First-principles data

| Formula | Space group | Functional | Result |
|---|---|---|---|
| rhombohedral InAlSe₃ | #167 | MACE-MPA-0 (machine-learned potential) | stiffness matrix element C44 14.45 GPa; ν (Hill average) 0.393; speed of sound (longitudinal, polycrystalline) 3.555 km/s; speed of sound (shear waves, polycrystal) 1.494 km/s; θD from the mean sound velocity 175.6 K |
| CdZn2Se3 | P3m1 | SevenNet-l3i5 (machine-learned potential) | stiffness matrix element C44 14.73 GPa |